{"formula": "ordered Sr₀.₅Ca₀.₅FeO₃", "sg": "R32, #155", "xc": "r²SCAN+U", "atomic volume [Å³ per atom]": 11.1}
{"formula": "CsCuF4", "sg": "P-62m", "xc": "DFT (r2SCAN)", "ΔEf [eV/atom]": -2.21}
{"formula": "Al3O3(BO3)", "sg": "P-1", "xc": "hybrid DFT (HSE06)", "net spin moment [Bohr magnetons per atom]": 0.00}
{"formula": "Fe2Ir2Al", "sg": "I4/mmm", "case": "transition: Curie", "xc": "PBE linear response, mean field", "mean-field TC from linear-response exchange parameters [K]": 1057}
{"formula": "I₆Na₂Tc", "sg": "C2/m, #12", "xc": "r²SCAN+rVV10", "ρ [g cm⁻³]": 4.62, "ΔE vs. competing phases [meV/atom]": 71, "atomisation energy per atom [eV/atom]": 2.66}
{"formula": "K₂O₁₀V₅", "sg": "C2/m, #12", "xc": "r²SCAN+U", "atomic volume [Å³ per atom]": 11.7}
{"formula": "Cl₃Li₅O", "sg": "Cmcm, #63", "case": "spin-paired calculation", "xc": "DFT (r2SCAN)", "atomic volume [Å³ per atom]": 14.4}
{"formula": "ordered K₀.₅Na₀.₅CoO₂", "sg": "I-4, #82", "xc": "r²SCAN+U", "ρ [g cm⁻³]": 3.66, "ΔE vs. competing phases [meV/atom]": 90}
{"formula": "BiCsHgTe₃", "sg": "Cmcm, #63", "xc": "r²SCAN+rVV10", "incompressibility [GPa]": 22}
{"formula": "Bi₈CsNi₈", "sg": "P422, #89", "xc": "r²SCAN+rVV10", "ΔEf [eV/atom]": -0.03}
{"formula": "NaSbS2", "sg": "P21/c", "xc": "r²SCAN+rVV10", "net spin moment [Bohr magnetons per atom]": 0.00}
{"formula": "Cs₂GaLi₃O₄", "sg": "Ibam, #72", "xc": "DFT-PBE", "calculated direct band gap [eV]": 3.75}
{"formula": "Se₅UY", "sg": "P4₂mc, #105", "xc": "DFT (r2SCAN)", "ΔEf [eV/atom]": -1.43}
{"formula": "LiAl(CO3)2", "sg": "R-3", "xc": "hybrid DFT (HSE06)", "calculated direct band gap [eV]": 7.46, "ρ [g cm⁻³]": 2.92, "ΔE vs. competing phases [meV/atom]": -33}
{"formula": "IrB", "sg": "P63/mmc", "case": "(10-11) surface", "xc": "DFT (r2SCAN)", "surface energy γ [J/m2]": 1.98}
{"formula": "beta-B₂CaH₈", "sg": "P4₂/m, #84", "measured": "B2CaH8 (phase not stated): density = 1.069 g/cm³", "xc": "DFT (r2SCAN)", "ρ [g cm⁻³]": 1.18, "ΔE vs. competing phases [meV/atom]": 9, "atomisation energy per atom [eV/atom]": 3.41}
{"formula": "BiCa₂O₆V", "sg": "Cmc2₁, #36", "xc": "DFT (r2SCAN)", "incompressibility [GPa]": 69}
{"formula": "Cl₃CsSr", "sg": "Im-3, #204", "xc": "DFT (r2SCAN)", "net spin moment [Bohr magnetons per atom]": 0.00}
{"formula": "ordered K₀.₅Na₁.₅P₃", "sg": "Fmm2, #42", "xc": "r²SCAN+rVV10", "ρ [g cm⁻³]": 2.11, "ΔE vs. competing phases [meV/atom]": 41, "atomisation energy per atom [eV/atom]": 3.00}
{"formula": "MnFePt2", "sg": "I4/mmm", "xc": "DFT (r2SCAN)", "atomic volume [Å³ per atom]": 14.5}
{"formula": "Ni4Al4SnGe", "sg": "P3m1", "xc": "DFT-PBE", "ρ [g cm⁻³]": 6.09, "ΔE vs. competing phases [meV/atom]": 56, "atomisation energy per atom [eV/atom]": 4.43, "electronic density of states at the Fermi level N(EF) [per eV per atom]": 0.23}
{"formula": "N₄OsTh₂", "sg": "I4/mmm, #139", "xc": "DFT (r2SCAN)", "atomic volume [Å³ per atom]": 14.8}
{"formula": "Cr₃Li₅O₈", "sg": "P4₃2₁2, #96", "xc": "r²SCAN+U", "ρ [g cm⁻³]": 3.91, "ΔE vs. competing phases [meV/atom]": 21}
{"formula": "LuO₆SbSr₂", "sg": "R-3, #148", "xc": "hybrid DFT (HSE06)", "calculated band gap [eV]": 5.59}
{"formula": "Ca2Ir2Hg", "sg": "Immm", "xc": "DFT (r2SCAN)", "remark": "the magnetic order is undecided", "highest magnetic moment on any atom [Bohr magnetons]": 0.20, "magnetisation μ0M [T]": 0.04, "spin polarization ratio at the Fermi energy (absolute value) [%]": 4, "energy change from FM to the most stable non-FM ordering [meV per magnetic atom]": 0.0}
{"formula": "CaO₆OsRb₂", "sg": "Fm-3m, #225", "xc": "DFT-PBE", "net spin moment [Bohr magnetons per atom]": 0.00}
{"formula": "Li4RhO4", "sg": "P42/mcm", "xc": "DFT (r2SCAN)", "remark": "the magnetic order is undecided", "net spin moment [Bohr magnetons per atom]": 0.00}
{"formula": "Bi₂Cd₂Rb", "sg": "Pnma, #62", "xc": "DFT (LDA)", "ρ [g cm⁻³]": 7.76, "electronic density of states at the Fermi level N(EF) [per eV per atom]": 0.46}
{"formula": "CrCsI₄K", "sg": "I-4m2, #119", "xc": "DFT (r2SCAN)", "net spin moment [Bohr magnetons per atom]": 0.00}
{"formula": "BaS₈Zr₆", "sg": "R-3, #148", "xc": "DFT-PBE", "ρ [g cm⁻³]": 4.30, "atomisation energy per atom [eV/atom]": 5.74, "electronic density of states at the Fermi level N(EF) [per eV per atom]": 1.01}
{"formula": "Mn₂MoO₅", "sg": "I4₁/amd, #141", "case": "transition: Néel", "xc": "r²SCAN+U fit to orders, Monte Carlo", "T_N from exchange constants fitted to spin-configuration energies [K]": 29}
{"formula": "Ta2MnCo4Ir", "sg": "P4/mmm", "xc": "DFT-PBE", "calculated band gap [eV]": 0.00}